[PBEsol+DMFT] Fe3Sn (space group Pm-3m), (111) surface, 8.6 Å film: maximum PM-phase persistent d-shell moment = 2.094 μB, largest instantaneous d-shell moment m_inst = 2.489 μB
[r²SCAN+rVV10] VNa2KO4 (space group I-42m, tetragonal): electron band mass = 2.34 m0
[hybrid DFT (HSE06)] (001)-oriented Ir2Mo surface (space group Cmcm, orthorhombic), 10.9-Å-thick slab: E_vac − E_F = 5.03 eV
[r²SCAN+SOC] (10-10)-oriented Rh3ZrGe2 surface (space group P63/mmc, hexagonal), 11.0-Å-thick slab: E_vac − E_F = 4.61 eV
[HSE06@PBE] (010)-oriented ordered Si0.5Ge0.5O2 surface (space group Cmmm, orthorhombic), 12.3-Å-thick slab: conduction band minimum below the vacuum level = 4.93 eV
[DFT (r2SCAN)] (010)-oriented InAg2Se2S surface (space group Cc, monoclinic), 12.5-Å-thick slab: mean nearest-neighbor separation = 2.495 angstrom, slab thickness d between the centres of the outermost atoms = 11.27 angstrom, shortest nearest-neighbor distance = 2.415 angstrom
[DFT (r2SCAN)] Ni3Pd2Ru3Ge8 (space group Pm, monoclinic), neutral Ge-on-Ni antisite (GeNi) (site 2 of 3), 32-atom supercell, referenced to the pure elements: energy of formation = 2.57 eV
[hybrid DFT (HSE06)] (10-10)-oriented Zn2Ni3Hf surface (space group P-3m1, trigonal), 10.8-Å-thick slab: D(E) averaged from about 0.2 eV below to about 0.2 eV above E_F = 0.394 states/eV per atom
[optB88-vdW] AlB2 (space group P6/mmm): D(E) averaged from about 0.4 eV below to about 0.4 eV above E_F = 0.125 states/eV per atom
[WC] (110)-oriented AuMoV2 surface (space group P4/mmm, tetragonal), 11.0-Å-thick slab: D(E) averaged from about 0.2 eV below to about 0.2 eV above E_F = 1.121 states/eV per atom
[DFT (LDA)] ordered Ga0.8Al0.2As0.2Sb0.8 (space group Imm2, orthorhombic), neutral Al-on-Sb antisite (AlSb) (site 1 of 4), 30-atom simulation cell: largest on-site spin moment = 0.000 μB
[DFT (r2SCAN)] SnTiZr (space group I4/mmm, tetragonal): volume per atom = 21.1 Å3/atom